Calculated properties

1. SnGe3Si2N8 (space group Pm), +0.5% biaxial strain in the (010) plane: DFT (PBE) calculated minimum direct energy gap 1.854 eV